Computed values

tetragonal Y4Ru3Pd (P4/mmm, tetragonal) was studied in r²SCAN, where its yttrium electric field gradient (V_zz) equals 0.79 ×10²¹ V/m², its electric field gradient asymmetry η at the yttrium nucleus equals 0.89, its palladium electric field gradient (V_zz) equals 1.17 ×10²¹ V/m², its electric field gradient asymmetry η at the palladium nucleus equals 0.00, its Pd quadrupolar coupling magnitude equals 18.7 MHz and its highest pure quadrupole resonance frequency of palladium equals 5.62 MHz. tetragonal Ca4Mg3Ag (P4/mmm, tetragonal) was studied in r²SCAN, where its silver electric field gradient (V_zz) equals -1.98 ×10²¹ V/m² and its electric field gradient asymmetry η at the silver nucleus equals 0.00. monoclinic Au6Ga2Al (C2/m, monoclinic) was studied in r²SCAN, where its gallium electric field gradient (V_zz) equals 6.14 ×10²¹ V/m², its electric field gradient asymmetry η at the gallium nucleus equals 0.37, its Ga quadrupolar coupling magnitude equals 25.4 MHz, its highest pure quadrupole resonance frequency of gallium equals 13.0 MHz, its aluminum electric field gradient (V_zz) equals 1.13 ×10²¹ V/m² and its electric field gradient asymmetry η at the aluminum nucleus equals 0.62. Within r²SCAN, tetragonal Hf2Ru3In (P4/mmm, tetragonal) is found to have a hafnium electric field gradient (V_zz) of 3.50 ×10²¹ V/m², an electric field gradient asymmetry η at the hafnium nucleus of 0.00, a Hf quadrupolar coupling magnitude of 285 MHz, a highest pure quadrupole resonance frequency of hafnium of 61.2 MHz, an indium electric field gradient (V_zz) of -4.08 ×10²¹ V/m² and an electric field gradient asymmetry η at the indium nucleus of 0.00. monoclinic Na2C2O4N8·3H2O (C2, monoclinic) was studied in r²SCAN, where its sodium electric field gradient (V_zz) equals -0.62 ×10²¹ V/m², its electric field gradient asymmetry η at the sodium nucleus equals 0.72, its Na quadrupolar coupling magnitude equals 1.57 MHz, its highest pure quadrupole resonance frequency of sodium equals 0.848 MHz, its carbon electric field gradient (V_zz) equals 1.67 ×10²¹ V/m² and its electric field gradient asymmetry η at the carbon nucleus equals 0.05. Within r²SCAN, orthorhombic Ba2Ag5Sn3 (Ibam, orthorhombic) is found to have a barium electric field gradient (V_zz) of 3.65 ×10²¹ V/m², an electric field gradient asymmetry η at the barium nucleus of 0.31, a Ba quadrupolar coupling magnitude of 20.8 MHz and a highest pure quadrupole resonance frequency of barium of 10.6 MHz. rhombohedral La2CuFeO6 (R-3, rhombohedral) was studied in r2SCAN+U, where its lanthanum electric field gradient (V_zz) equals 7.88 ×10²¹ V/m², its electric field gradient asymmetry η at the lanthanum nucleus equals 0.00, its La quadrupolar coupling magnitude equals 39.2 MHz, its highest pure quadrupole resonance frequency of lanthanum equals 8.41 MHz, its copper electric field gradient (V_zz) equals -0.056 ×10²¹ V/m² and its electric field gradient asymmetry η at the copper nucleus equals 0.00. scheelite ErCrO4 was studied in r2SCAN+U, where its chromium electric field gradient (V_zz) equals -4.14 ×10²¹ V/m², its electric field gradient asymmetry η at the chromium nucleus equals 0.00, its Cr quadrupolar coupling magnitude equals 15.0 MHz, its highest pure quadrupole resonance frequency of chromium equals 7.51 MHz, its oxygen electric field gradient (V_zz) equals 5.27 ×10²¹ V/m² and its electric field gradient asymmetry η at the oxygen nucleus equals 0.68. Within r²SCAN, orthorhombic La2CoC4 (Ibam, orthorhombic) is found to have a lanthanum electric field gradient (V_zz) of 3.10 ×10²¹ V/m², an electric field gradient asymmetry η at the lanthanum nucleus of 0.22, a La quadrupolar coupling magnitude of 15.5 MHz, a highest pure quadrupole resonance frequency of lanthanum of 3.30 MHz, a cobalt electric field gradient (V_zz) of -4.91 ×10²¹ V/m² and an electric field gradient asymmetry η at the cobalt nucleus of 0.40. monoclinic Tl2Sc2TeS6 (C2/m, monoclinic) was studied in r2SCAN+rVV10, where its thallium electric field gradient (V_zz) equals -9.41 ×10²¹ V/m², its electric field gradient asymmetry η at the thallium nucleus equals 0.12, its scandium electric field gradient (V_zz) equals 0.52 ×10²¹ V/m², its electric field gradient asymmetry η at the scandium nucleus equals 0.05, its Sc quadrupolar coupling magnitude equals 2.75 MHz and its highest pure quadrupole resonance frequency of scandium equals 0.589 MHz. Within r²SCAN, CaCoHf2N4 (Cmcm) is found to have a calcium electric field gradient (V_zz) of 2.25 ×10²¹ V/m², an electric field gradient asymmetry η at the calcium nucleus of 0.38, a Ca quadrupolar coupling magnitude of 2.22 MHz, a highest pure quadrupole resonance frequency of calcium of 0.469 MHz, a cobalt electric field gradient (V_zz) of 2.93 ×10²¹ V/m² and an electric field gradient asymmetry η at the cobalt nucleus of 0.92. Within r²SCAN, tetragonal Ce2Pt4BeSi3 (P-4m2, tetragonal) is found to have a beryllium electric field gradient (V_zz) of -0.02 ×10²¹ V/m². Within r2SCAN+rVV10, monoclinic TlCr2Se4 (P2/m, monoclinic) is found to have a thallium electric field gradient (V_zz) of -12.1 ×10²¹ V/m² and an electric field gradient asymmetry η at the thallium nucleus of 0.18. Within r²SCAN, CaPdCuZn (R3m) is found to have a zinc electric field gradient (V_zz) of 7.95 ×10²¹ V/m², an electric field gradient asymmetry η at the zinc nucleus of 0.00, a Zn quadrupolar coupling magnitude of 23.4 MHz and a highest pure quadrupole resonance frequency of zinc of 7.03 MHz. monoclinic C12H14N8S2 (C2/c, monoclinic) was studied in r2SCAN+rVV10, where its sulfur electric field gradient (V_zz) equals -23.7 ×10²¹ V/m², its electric field gradient asymmetry η at the sulfur nucleus equals 0.82, its S quadrupolar coupling magnitude equals 39.8 MHz and its highest pure quadrupole resonance frequency of sulfur equals 22.0 MHz. Sc3FeZn2 (P4/mmm) was studied in r²SCAN, where its iron electric field gradient (V_zz) equals 1.07 ×10²¹ V/m², its electric field gradient asymmetry η at the iron nucleus equals 0.00, its zinc electric field gradient (V_zz) equals -1.04 ×10²¹ V/m², its electric field gradient asymmetry η at the zinc nucleus equals 0.00, its Zn quadrupolar coupling magnitude equals 3.08 MHz and its highest pure quadrupole resonance frequency of zinc equals 0.923 MHz.